MACE-MPA-0 (machine-learned potential) gives the Mg2Ir3Zn3 (010) surface in Amm2 (17.8 Å film) a surface energy of 1.3 J m⁻².
DFT (PBEsol) gives the (110) surface of Hf2MnRh in P4/mmm (11.2 Å film) a surface energy of 2.4 J m⁻².
HSE06 hybrid DFT gives the (11-20) surface of SrAu3 in R-3m (9.3 Å film) (remark: doubtful: it includes the strain energy of another functional's geometry) a surface energy of 0.7 J m⁻².
DFT-LDA predicts that the In5As2Sb3 (11-20) surface in R-3m (8.2 Å film) (remark: doubtful: it includes the strain energy of another functional's geometry) has a surface energy of 0.6 J m⁻².
rev-vdW-DF2 gives the PtPd4Cu4 (001) surface in I4/mmm (7.4 Å film) (remark: doubtful: it includes the strain energy of another functional's geometry) a surface energy of 1.9 J m⁻².
DFT-LDA predicts that the Ca2Mg3Ag (10-10) surface in P63/mmc (5.3 Å film) (remark: doubtful: it includes the strain energy of another functional's geometry) has a surface energy of 0.7 J m⁻².
PET-OMAD-S (machine-learned potential) predicts that the Ti4GaSn (11-20) surface in P-6m2 (6.9 Å film) has a surface energy of 1.7 J m⁻².
HISS+SOC predicts that the Ta2SnO6 (110) surface in C2/m (7.1 Å film) (remark: doubtful: it includes the strain energy of another functional's geometry) has a surface energy of 0.5 J m⁻².